Computed values

We ran r2SCAN+rVV10 on one NH3 molecule in Si₄O₅N₂ glass (at one cell's bottleneck, centred 2.31 Å from the nearest atom of the undisturbed glass, closest contact H to O 1.96 Å, at the transition state) (remark: a learned potential made the glass; one of the path's saddles is unconfirmed, so the barrier may be too low) and found that its sum of the net Bader charges of the molecule's atoms is 0.00 e, its maximum bond length in the molecule is 1.016 Å, its max. glass-atom displacement is 0.28 Å and its strain energy E_strain of the host glass is 0.28 eV.
We ran r2SCAN+rVV10 on one CO molecule in amorphous SiO2 of low density (at one cell's bottleneck, in a ring of 9 Si and 9 O atoms, centred 2.88 Å from the nearest atom of the undisturbed glass, closest contact C to O 2.85 Å, at the transition state) (remark: the glass is a bond-switching model) and found that its sum of the net Bader charges of the molecule's atoms is -0.01 e, its internuclear distance of the molecule's bond is 1.138 Å, its max. glass-atom displacement is 0.11 Å and its strain energy E_strain of the host glass is 0.02 eV.
We ran r2SCAN+rVV10 on one triplet O2 molecule in amorphous SiOCN with 11% H (modelled as Si40O40N18C10H14) (at one cell's bottleneck, in a ring of 10 Si, 4 C and 6 O atoms, centred 1.34 Å from the nearest atom of the undisturbed glass, closest contact O to H 2.14 Å, at the transition state) (remark: the glass is a bond-switching model; the search can miss sites where the gas takes an electron or reacts; the barrier is only a lower bound for its path) and found that its sum of the net Bader charges of the molecule's atoms is -0.05 e, its retained fraction of the free molecule's spin moment, m/m_free is 0.98, its internuclear distance of the molecule's bond is 1.226 Å, its max. glass-atom displacement is 1.21 Å and its strain energy E_strain of the host glass is 0.37 eV.